Computed values

formula, symmetry, system, theory, remark, result, experiment
rutile-type iridium dioxide, -, -, GGA-PBE, -, lattice constant a 4.540 Å; lattice constant c 3.189 Å; density 11.33 g/cm³; mean distance to the nearest neighbour 1.981 Å; shortest distance from Ir to its first shell of neighbours 1.981 Å; longest distance from Ir to its first shell of neighbours 2.014 Å, "a = 4.499, c = 3.155 Å (rutile), density = 11.7 g/cm³ (tetragonal, 298 K)"
Sc3Y2Al3N8, Cm, -, r²SCAN, -, energy of formation -1.68 eV/atom, -
intermetallic Gd₅Cu₂Hg, "I4/mcm, No. 140", -, PBE+U, -, net moment 4.93 μB/atom, -
indium monoselenide, -, nanosheet, TPSS, -, mean electron mass 0.19 m_e, -
gallium(III) arsenide, "F4̄3m, No. 216", in the GaP lattice, GGA-PBE, -, mean distance to the nearest neighbour 2.384 Å; mean distance from the As site to its 4 nearest neighbours 2.384 Å, -
Sn2S3Se, P3m1, -1.5% biaxial strain in the (11-20) plane, PBEsol+D3(BJ), -, calculated band gap 0.30 eV, -
cesium platinum selenide CsPt₂Se₃, "R3̄m, No. 166", -0.5% isotropic strain within the (0001) plane, PET-OMAD-S+D3(BJ) (machine-learned potential), -, "energy relative to the unstrained cell 0.295 meV/atom; mean in-plane stress, positive in tension -0.374 GPa", -
HZO, "P4/mmm, No. 123", in the HfTiO₄ lattice, GGA-PBEsol, -, mean distance to the nearest neighbour 2.122 Å; mean distance from the Zr site to its 8 nearest neighbours 2.132 Å, -
MgSn3O4, P4/mmm, -, MACE-MPA-0 (machine-learned potential), doubtful: it relaxed to a cell whose proportions differ from the given one's by over 8%, energy of formation -1.43 eV/atom, -
Al2TaVO8, Cm, -, PET-OMat-S (machine-learned potential), -, volume 11.6 Å³/atom, -
NbAs2, I4/mmm, -, PBE+D3(BJ), -, density of states within about 0.2 eV of the Fermi level 0.464 states/eV per atom; mean Fermi velocity 8.116 10⁵ m/s, -
gallium antimonide, -, nanosheet, GGA-PBE, -, lattice constant a 4.456 Å; mean distance to the nearest neighbour 2.573 Å; height between the outermost atoms 0.000 Å, -